Simulation summary

In4GaP4As (I-4m2), neutral In vacancy (next to 2 As and 2 P), 30-atom cell, from the pure elements by BEEF-vdW (remark: doubtful: it includes the strain energy of another functional's geometry) → E_form 2.0 eV
Pt5Zn4Ga (P4/mmm), (101) surface, 8.4 Å film by GGA-PBEsol (remark: doubtful: the cells may differ in a second way, such as a distortion that only some of them made, so their differences needn't come from the stated change) → work function Φ 5.0 eV
Bi4 Se1 Y5(100) (I4/m), 9.7 Å film by r2SCAN+D3(BJ)-ATM+SOC (remark: doubtful) → DOS within ~0.2 eV of E_F 0.410 states/eV per atom
Ga3AlN4 (R3m), (11-20) surface, 6.3 Å film by SevenNet-l3i5 (machine-learned potential) → surface energy 1.8 J/m2